Computed values

r²SCAN with semicore states gives a Ga atom (bonded to 4 O at 1.80 to 1.93 Å) in amorphous InGaZnO4 with a low mass density of 5.24 g cm⁻³ (quenched structure 3, no defects) (remark: such values missed their lab check; a learned potential made the glass) a ⁷¹Ga quadrupolar coupling constant C_Q of 20.5 MHz.

rev-vdW-DF2 predicts that the reaction TiNF* → TiF* + N* on N/Ti-terminated TiN(100) has a TS Ti···N distance (bond cleavage) of 3.05 Å, a ν‡ (magnitude of the imaginary frequency, fixed slab) of 87 cm^-1, a total net Bader charge of the adsorbed species in the TS geometry of -0.50 e and a ΔZPE‡ (forward) of -0.02 eV.

r²SCAN+rVV10 predicts that AlN(10-10) + 13.0 H/nm² (adsorbed on the bare surface) (0.93 nm^2 surface supercell) has a N_broken (back bonds, per cell) of 0.0.

a collision-limit estimate on r²SCAN-D4//PBE0-D3(BJ) predicts that the gas-phase reaction PtF4 → PtF3 + F (remark: not checked against measurements; spin-orbit coupling is treated only roughly) has a log10(k∞,max/s⁻¹) at 200 °C of -19.4, a log10(k∞,max/s⁻¹) at 300 °C of -13.0 and a log10(k∞,max/s⁻¹) at 400 °C of -8.5.

HSE06 ΔSCF on r²SCAN geometries gives a Ga atom (with a share of the trapped electrons; neighbours O at 1.87, 1.92 and 1.92 Å; nearest metal Zn at 2.56 Å; 1.68 Å from the defect) at an O vacancy (charge 0; the missing O was bonded to 1 In, 1 Ga and 2 Zn; nearest metals Ga at 1.7 Å, Zn at 1.7 Å, Zn at 1.9 Å, In at 2.8 Å and Ga at 3.5 Å) in amorphous 1:3:6 indium-gallium-zinc oxide (remark: not checked against measurements; a learned potential made the glass) a XPS chemical shift ΔE_b of the Ga 2p level relative to its mean in the defect-free film of -0.38 eV.

optB88-vdW//rev-vdW-DF2 gives the surface step HCOOH* + I* → HCOO* + HI* on the (111) face of molybdenum (remark: the same calculation in rev-vdW-DF2 missed its lab check) a transition-state energy relative to the separately adsorbed reactants of 1.46 eV.

LAK on r²SCAN geometries gives an In atom (bonded to 5 O; 3.24 Å from the defect) at interstitial H (charge +1; as a hydroxyl; nearest metals In at 2.7 Å, In at 2.8 Å, In at 3.1 Å, In at 3.2 Å and In at 3.2 Å) in In2O3 (amorphous) (remark: such values missed their lab check, which had only other elements; a learned potential made the glass; includes a lasting rearrangement of the glass) a C_Q(¹¹⁵In) of -162 MHz.

optB88-vdW//r²SCAN+rVV10 gives the reaction Ru(EtCp)2 → C14H17Ru* + H* (by C-H scission; Ru(EtCp)2 = bis(ethylcyclopentadienyl)ruthenium) at a full inhibitor layer of ethanol (bound by EtOH → C2H5O* + ½ H2; 4.7 per nm²), less one molecule per cell, on Cu(111) (clean surface) (simulation cell cross-section 1.48 nm²) (remark: not checked against measurements; the inhibitors move aside, over an unknown barrier) a reaction energy to the adsorbed products, relative to the separated reactants of -0.23 eV.

DFT (r2SCAN) gives interstitial F in alpha-quartz SiO2 (P3221) (charge +1, atom: Si with 4 O at 1.58 to 1.79 Å, 2.6 Å from the defect) (remark: metastable, as the same atoms form a lower defect; a lower, rearranged state exists) a ground-state Bader charge of Si of 3.22 e and a change in Si Bader charge relative to the perfect crystal of -0.01 e.

hybrid DFT (HSE06) predicts that wurtzite GaN with Ca on 12.5% of the cation sites and Zr on 12.5% of the cation sites (stress-free, one quasi-random Ga36Ca6Zr6N48 cell, single domain) (remark: not checked against measurements) has a piezoelectric coefficient e33 of 1.37 C/m², a piezoelectric coefficient e31 of -0.46 C/m², a piezoelectric coefficient e15 of -0.25 C/m² and an e31,f of -1.06 C/m².

PBEsol on r²SCAN+rVV10 geometries gives TiO2:Mg (rutile, 1 Mg_Ti + 1 V_O in 8 f.u.) (lowest-energy configuration found, (110) film under 0% biaxial strain, space group Cm, ideal rutile axes with a ≤ b) (remark: this method missed its lab check; for one orientation of the dopants) an electronic dielectric constant along a of 6.05, a b-axis optical permittivity of 6.05 and an ε_∞ along c of 6.85.

unimolecular rate theory on PBE0-D3(BJ) gives gaseous cyclo[C(C(CH2)(CH3))CHCHC(CH3)CHCH] (N2 bath gas at 100 Pa, reactant at 10 Pa) (remark: the same calculation in ωB97M-V missed its lab check on main-group rates; faster routes may be missing) a log10 of an upper bound on the summed rates of all one-step unimolecular decomposition channels in s⁻¹ at 100 °C of -32.8, a log10 of an upper bound on the summed rates of all one-step unimolecular decomposition channels in s⁻¹ at 200 °C of -22.4, a log10 of an upper bound on the summed rates of all one-step unimolecular decomposition channels in s⁻¹ at 300 °C of -15.5, a log10 of an upper bound on the summed rates of all one-step unimolecular decomposition channels in s⁻¹ at 400 °C of -10.7 and a conservative (lower-bound) decomposition temperature, total one-step unimolecular rate of 0.01 s⁻¹ of 705 °C.

PBE0-D3(BJ)/SMD//B3LYP-D4 with no outer waters gives the aqueous equilibrium [Ge(OH)4] + C2H4O2 ⇌ [Ge(C2H3O2)(OH)3(H2O)] (ligand, in any protonation state: acetate) (remark: not checked against measurements, and ωB97M-V/SMD's mean absolute error on binding constants is 8.1 log units) a log K at 25 °C of -5.9.

a collision-limit estimate on ωB97M-V//PBE0-D3(BJ) gives the gas-phase reaction AlEt2Cl → AlEtCl + Et (remark: not checked against measurements) a log10(k∞,max/s⁻¹) at 200 °C of -15.9, a log10(k∞,max/s⁻¹) at 300 °C of -9.6 and a log10(k∞,max/s⁻¹) at 400 °C of -5.1.

scalar-relativistic LDA predicts that an isolated neutral K–Br atom pair (classical trajectories on the repulsive branch of the lowest potential curve found, at the stated c.m. energy) (remark: not checked against measurements) has a momentum transfer cross-section σ_mt at a collision energy of 100 eV of 4.15 Å², a momentum transfer cross-section σ_mt at a collision energy of 300 eV of 2.42 Å², a momentum transfer cross-section σ_mt at a collision energy of 1000 eV of 1.16 Å² and a momentum transfer cross-section σ_mt at a collision energy of 3000 eV of 0.564 Å².

DFT (r2SCAN) gives a substrate-free layer, 0.85 nm thick, parallel to the (110) plane of AlIr (Pm-3m, #221) (at 300 K, for charge transport in the [1-10] direction in a slab of 4 atomic planes) (remark: not checked against measurements) a Sharvin conductance per unit width with E_F shifted by -0.2 eV of 7.21 G₀/nm, a Sharvin conductance per unit width with E_F shifted by -0.1 eV of 6.70 G₀/nm, a Sharvin conductance per unit width with E_F shifted by +0.1 eV of 6.02 G₀/nm and a Sharvin conductance per unit width with E_F shifted by +0.2 eV of 5.61 G₀/nm.